Calculated properties

Compound; Functional; Relative energy ΔE (β-Sn structure = 0) [meV atom⁻¹]
fcc tin; PET-MAD-S 1.6 (machine-learned potential); 107.9